compound; symmetry; system; theory; remark; result
orthorhombic HfO₂; Pca2₁; neutral O-site vacancy (4-fold site), oxygen-rich, 24 atoms/cell; r2SCAN meta-GGA; doubtful; defect formation energy 6.59 eV
alpha-quartz BeF2; P3121; O substituting for F, 5.56% O; r2SCAN meta-GGA; -; "a-axis lattice constant 4.665 Å; lattice constant c 5.138 Å; average of the 2 shortest interatomic distances from the doping site 1.607 Å; volumetric strain based on volume per atom 0.651 %"
rock-salt YN; Fm-3m; (110) surface, 15.6 Å film; vdW-DF-C09; doubtful: it includes the strain energy of another functional's geometry; E_surf 2.65 J/m²
Ga₂O₃; -; (100) surface slab, ~12 Å thick, outermost Ga replaced by Al; RPBE; -; CBM depth below vacuum 3.85 eV
Cr3Si; Pm-3n; -; TPSS; -; D(E) averaged from about 0.4 eV below to about 0.4 eV above EF 0.674 states/eV per atom
pyrite-type ZnSe2; Pa-3; neutral Se vacancy, 24-atom cell, Zn-rich; vdW-DF; -; defect formation energy 0.25 eV
Sc2InAl2N5; R-3m; Mg substituting for Sc, 25% Mg; GGA-PBEsol; -; "a-axis lattice constant 3.080 Å; lattice constant c 37.49 Å; average of the 6 shortest interatomic distances from the doping site 2.221 Å; volumetric strain based on volume per atom -0.751 %"
Pd; -; (311) surface slab, ~10 Å thick, outermost Pd replaced by Fe; DFT-LDA; -; magnetic moment 0.96 μB/atom
CdHgZn3S5; R3m; (11-20) surface, 7.8 Å film; GGA-PBE; -; ionisation energy 6.04 eV
tetragonal LaOH; P4/nmm; N-on-O substitution, 1 in every 8 substituted; AM05; -; largest local magnetic moment (spin contribution) 0.403 Bohr magnetons
rhombohedral AlGaZn; R-3m; (0001) surface plane, 6.9 Å slab; GGA-PBEsol; doubtful; D(E) averaged from about 0.2 eV below to about 0.2 eV above EF 0.321 states/eV per atom
tetragonal NaC; I4₁/acd; (110) surface plane, 7.2 Å slab; GGA-PBE; -; "average distance from each atom to its closest neighbor 1.898 Å; height difference between the highest and lowest nuclei in the film 5.741 Å; minimum distance between any two atoms 1.262 Å"